Calculations on an In atom (neighbours O at 2.01, 2.03, 2.05, 2.27 and 2.31 Å; nearest metal Ga at 3.00 Å; 5.1 Å from the defect) at an O vacancy (charge +1; the missing O was bonded to 3 Ga; nearest metals Ga at 1.8 Å, Ga at 2.0 Å, Ga at 2.2 Å, In at 3.3 Å and Ga at 3.4 Å) in In-Ga-O in the amorphous phase (In:Ga at. ratio 1:2) with r2SCAN (remark: a learned potential made the glass; this form is never the stable one in HSE06) yield a net s spin on the atom (in its PAW sphere) of 0.002 electrons, a net p spin on the atom (in its PAW sphere) of 0.001 electrons and a net d spin on the atom (in its PAW sphere) of 0.001 electrons.
Calculations on As on Si's site in beta-Si3N4 (P63/m) (net spin 1 μB at charge -4 and 0 μB at charge -5) with r2SCAN (remark: it has rearranged away from the named sites; one charge is never the lowest (negative U); an unsure charge correction; such values missed their lab check) yield a relaxation energy (charge -4, from the geometry of charge -5) of 0.86 eV, a Huang Rhys factor (charge -4, from the geometry of charge -5) of 22, an effective phonon energy (charge -4, along the -4/-5 configuration coordinate) of 32 meV, a relaxation energy (charge -5, from the geometry of charge -4) of 1.24 eV, a Huang Rhys factor (charge -5, from the geometry of charge -4) of 24 and an effective phonon energy (charge -5, along the -4/-5 configuration coordinate) of 46 meV.
With r2SCAN on r2SCAN+rVV10 geometries, we obtain for Al dopant on the Ga sublattice at the (10-10)-plane 180° domain wall in wurtzite GaN (zigzag inversion domain boundary (IDB*), charge state q = 0, one defect per 99 Å² of wall, planar wall motion) (remark: not checked against measurements) a barrier for the wall to step through the defect (easier direction) of 3.497 eV, a barrier for the wall to step through the defect (harder direction) of 3.517 eV, a highest overall climb for the wall to pass the defect (easier direction) of 3.497 eV, a highest overall climb for the wall to pass the defect (harder direction) of 3.517 eV and a barrier for the same area of wall without the defect of 3.418 eV.
Calculations on gaseous SbOF3⁺ (doublet, cation of: trifluorooxoantimony) with ωB97X-D3(BJ) yield a Sb-O distance of 1.914 Å, a Sb-F distance (center to ligand) of 1.818 Å, a smallest F-Sb-F angle of 107 degrees, a largest F-Sb-F angle of 110 degrees, a smallest F-Sb-O angle of 110 degrees and a largest F-Sb-O angle of 114 degrees.
Calculations on the reaction SiHCl3 → SiHCl2* + Cl* (opening one of the surface's Si-Si bonds) on Si(100)-(2×1) with Cl-Si-Si-Cl surface dimers (one Cl per dimer atom) (surface cell area 1.18 nm²) with optB88-vdW//r2SCAN+rVV10 (remark: r2SCAN+rVV10 missed its lab check on barriers; a higher saddle may lie on the way; an unconfirmed saddle) yield an activation barrier (from the adsorbed state) of 3.12 eV and a transition-state energy (relative to the separated reactants) of 2.74 eV.
With harmonic transition-state theory on rev-vdW-DF2, we obtain for N<sub>2</sub>* dissociation to 2 N* on Cu(111) (remark: this method missed its lab check on barriers) a log10 of the forward rate constant in s⁻¹ (200 °C) of -30.7, a log10 of the forward rate constant in s⁻¹ (300 °C) of -23.7, a log10 of the forward rate constant in s⁻¹ (400 °C) of -18.9, a log10 of the backward rate constant in s⁻¹ (300 °C, per site at unit coverages) of 3.3 and a log10 of the reaction probability per collision from the gas (300 °C) of -36.2.
With RPBE//rev-vdW-DF2, we obtain for the surface reaction CH<sub>3</sub>CHC_ads → CH<sub>2</sub>CHC_ads + H_ads on Al<sub>3</sub>Sc(111), Al/Sc termination (remark: not checked against measurements) a reaction energy (each species adsorbed separately) of 0.52 eV.
Calculations on the reaction Ni(tmeda)* → Ni(CH3N(CH3)CH2CHN(CH3)CH3)* + H* on Ni-terminated δ-Ni2Si(100) (axes b < a < c) (tmeda: tetramethylethylenediamine) with optB88-vdW//rev-vdW-DF2 (remark: this method puts whole depositions too far uphill) yield a reaction energy (each species adsorbed separately) of 0.45 eV.
Calculations on W(C2H5)Cl5 adsorbed on W(110) with optB88-vdW//rev-vdW-DF2 (remark: the same calculation in rev-vdW-DF2 missed its lab check; some starts fell apart, so it may be short-lived) yield a formation energy (against W(s), CH4(g), HCl(g) and H2(g)) of -2.79 eV.
Calculations on the reaction Si-O + H2 → Si-H + H-O of one molecule with one Si-O bond in amorphous organosilicate dielectric (SiCOH) with a CH<sub>2</sub> bridge fraction of 0.25 (model composition Si<sub>32</sub>C<sub>16</sub>O<sub>48</sub>H<sub>32</sub>) (attack at the Si of one SiO3C1 unit, 1.63 Å bond picked for low saddle-point energy, leaving O shared by 2 Si with a bridging angle of 127°) with r2SCAN+rVV10 (remark: the glass is a bond-switching model; the highest of 2 saddles) yield a zero-point correction to the transition-state energy (relative to the free gas and the empty glass) of 0.12 eV.
Calculations on the reaction aniline → NHPh* + H* (by N-H scission, opening one of the surface's Si-O bonds) on α-cristobalite SiO<sub>2</sub>(101) with a surface OCH<sub>3</sub> density of 4.9 nm⁻² (surface cell area 1.63 nm²) with HSE06-D3(BJ)//r2SCAN+rVV10 (remark: not checked against measurements) yield a reaction energy (from the separated reactants to the adsorbed products) of 0.85 eV.
With r2SCAN+rVV10, we obtain for Sc-doped wurtzite GaN with Sc on 25% of cation sites (single-domain (0001) epitaxial film, -2% biaxial strain, alloy modeled by one Ga<sub>36</sub>Sc<sub>12</sub>N<sub>48</sub> SQS) (remark: this method missed its lab check) a piezoelectric constant d33,f of a clamped film (along its normal) of 3.09 pm/V.
Calculations on electron-impact cracking of MoF<sub>2</sub>(OH) gas to MoF(OH)⁺ + F + 2e⁻ with ωB97M-V//ωB97X-D3(BJ) (remark: not checked against measurements) yield a thermochemical threshold energy at 0 K of 13.38 eV.
Calculations on polar orthorhombic (Pca21) HfO2 with Gd on 3.12% of the cation sites and Ta on 3.12% of the cation sites (stress-free, one quasi-random Hf30GdTaO64 cell, uniform polarization reversal with oxygen crossing the cation planes, through Pbcm) with r2SCAN (remark: the same calculation in r2SCAN+rVV10 missed its lab check; real films switch at far lower fields) yield an intrinsic coercive field from the path's steepest slope (forward) of 19.1 MV/cm and an intrinsic coercive field from the path's steepest slope (backward) of 19.6 MV/cm.
With PBEsol on rescaled r2SCAN geometries, we obtain for a freestanding [110]-oriented nanowire, 0.55 nm in diameter, of Au (Fm-3m, #225) (4 atoms/cell) (remark: not checked against measurements) an excess energy over the bulk crystal (0 K) of 0.977 eV/atom and an excess energy per nominal surface area (0 K) of 1.26 J/m².
Calculations on Zr(CH3)2Cp adsorbed on Si-terminated ZrSi2(021) (axes c < a < b) with rev-vdW-DF2 yield a C-C bond length within the adsorbate of 1.42 Å.
Calculations on an O vacancy (charge +1; the missing O was bonded to 2 Ga and 1 Zn; nearest metals Ga at 1.6 Å, Ga at 1.8 Å, Zn at 2.5 Å, Ga at 3.4 Å and Zn at 3.5 Å) in amorphous In-Ga-Zn oxide (In:Ga:Zn = 1:3:6) with HSE06 on r2SCAN geometries (remark: not checked against measurements; a learned potential made the glass; this form is never the stable one in HSE06) yield a standard deviation of the whole ESR pattern from In, Ga and H hyperfine splittings of 44.6 mT, a standard deviation of the whole ESR pattern from In, Ga and H hyperfine splittings (without the nucleus that adds most) of 21.3 mT and a participation ratio of the spin (as a share of a cell of about 150 atoms) of 0.052.
With r2SCAN+rVV10, we obtain for GaCl<sub>3</sub> precursor or reactant on a fluorinated monoclinic HfO<sub>2</sub>(-111) surface with 18.3 fluorine atoms per nm² (molecular adsorption, coverage 0.76 nm⁻²) (remark: the surface is metastable, as it has a lower form; a bond of the surface opens) a deformation energy of the surface of 0.75 eV, a deformation energy of the adsorbate of 0.41 eV, an interaction energy of the deformed adsorbate and surface of -2.17 eV, a nonlocal dispersion term of the adsorption energy of -0.38 eV, a zero-point energy change on adsorption of 0.03 eV and a highest harmonic wavenumber of the adsorbate of 470 cm-1.
With transition-state theory on HSE06-D3(BJ)//r2SCAN+rVV10, we obtain for the reaction O-H* + MoCl5 → O-MoCl4* + HCl at a full inhibitor layer of acetylacetone (enol) (bound by Hacac + OH* → C5H7O2* + H2O; 3.6 per nm²), less one molecule per cell, on a-Al<sub>2</sub>O<sub>3</sub> slab with 7.2 surface OH per nm² (lateral cell area 1.11 nm², under 10 Pa of gas) (remark: not checked against measurements; a product has no bond to the surface, and might desorb; a surface atom is drawn up, over an unknown barrier; from a constrained structure, not a true saddle; one patch of a glass that a learned potential made; the slab has a lower form; the top may be a constrained point on the way into the layer; with estimated vibrations) a log10 of the reverse rate constant in s⁻¹ (400 °C) of -1.8.
Calculations on Se_ad on free-standing puckered single-layer GeSe with HSE06 (remark: depends on the cell's size; an unsure charge correction; such values missed their lab check) yield a transition level above valence band (+2/+1) of -0.51 eV, a transition level below conduction band (+2/+1) of 2.42 eV and a transition level relative to the vacuum level (+2/+1) of -5.63 eV.
Calculations on a free-standing (111) slab, 1.11 nm thick, of Ir (Fm-3m, #225) (5 atomic layers thick, top surface covered by an ordered chlorine overlayer at 7.8 atoms nm⁻²) with RPBE on rescaled r2SCAN geometries (remark: not checked against measurements; the adsorbed atoms are so close that they probably repel and overlap) yield an adsorption energy per Cl atom (against ½ Cl2, negative if bound, without zero-point energy) of -0.81 eV.
Calculations on an O atom (bonded to 2 In, 1 Ga and 1 Zn; 3.01 Å from the defect) at interstitial H (charge +1; as a hydroxyl; nearest metals In at 2.5 Å, Ga at 2.7 Å, In at 2.7 Å, In at 2.8 Å and In at 3.1 Å) in a-InGaZnO (In:Ga:Zn = 2:1:1) with LAK on r2SCAN geometries (remark: such values missed their lab check; a learned potential made the glass) yield a quadrupole coupling C_Q of ¹⁷O of -3.58 MHz.
With transition-state theory on rev-vdW-DF2//r2SCAN+rVV10, we obtain for tetrakis(dimethylamido)hafnium adsorbed on a full inhibitor layer of isopropanol (bound by iPrOH → C3H7O* + ½ H2; 3.8 per nm²) on clean (0001) facet of Ru (lateral cell area 1.57 nm², under 10 Pa of gas) (remark: not checked against measurements; with estimated vibrations) a log10 of the equilibrium fractional coverage by the intact molecule, ignoring reactions (250 °C) of -11.3.
Calculations on an isolated pair of neutral Kr and Sr atoms (lowest electronic state found, head-on collision, by centre-of-mass energy) with scalar-relativistic Hartree-Fock (remark: not checked against measurements) yield a distance of closest approach (at 1 eV) of 2.781 Å, a distance of closest approach (at 3 eV) of 2.343 Å, a distance of closest approach (at 10 eV) of 1.941 Å, a distance of closest approach (at 30 eV) of 1.585 Å, a distance of closest approach (at 100 eV) of 1.202 Å and a distance of closest approach (at 300 eV) of 0.895 Å.